Formula	Case	Functional	Remark	ν̃_harm [cm⁻¹]
Q³ α-cristobalite SiO$_2$(101) surface (4.9 SiOH nm⁻²)	band of the Hf-Cl stretch of Cl bonded to Hf (one mode per cell) at the reacting site after the step O-HfCl3* + H2 → O-HfHCl2* + HCl (earlier: HfCl4 binds at O-H and loses Cl as HCl), cell area 1.6 nm²	rev-vdW-DF2	such values missed their lab check in r2SCAN+rVV10; the product may have lower forms	373